ωB97M-V/C-PCM//B3LYP-D4 run on neutral Ga–As bond hydrolysis in Ga(OH)2(H2O)–AsH2 (GaAs cluster model) in water, hydrolysis pathway, in pure water, 3 extra water molecules treated explicitly (remark: this method missed its lab check; no saddle was found, so a constrained structure stands in for it; includes the metal's uptake of water; the metal may hold too few waters) finished: Gibbs energy of the second transition state relative to the separated reactants (Ga-As breaks, 25 °C) = 92.0 kJ/mol
r²SCAN run on amorphous indium gallium zinc oxide with an atomic ratio of In:Ga:Zn = 5:1:3, O atom (bonded to 2 In and 2 Zn; to 3 In and 1 Zn without the defect; 2.74 Å from the defect) at interstitial H (charge -1; as a hydroxyl; nearest metals Zn at 2.7 Å, In at 2.8 Å, In at 2.8 Å, In at 2.8 Å and Zn at 2.9 Å) (remark: not checked against measurements; a learned potential made the glass; it may ionize in a larger cell; metals trap two of the electrons, and in HSE06 such forms are almost never as stable as charge +1; includes a lasting rearrangement of the glass; without the cell's charged background, about 0.2 eV higher per unit of positive charge; with the core hole its sign may differ) finished: initial-state O 1s binding-energy shift (relative to its element's mean in the defect-free film) = -0.94 eV, initial-state O 1s binding-energy shift (relative to the same atom without the defect) = -0.81 eV